Simulation summary

We ran r2SCAN on monoclinic Ag3(PO4)2 (P21/c, #14) and found that its hole mass along the b-axis is 2.5 m_e, its hole effective mass at 18° from the normal to the bc plane is 3.7 m_e and its hole effective mass mh* at 18° from [001] is 7.5 m_e.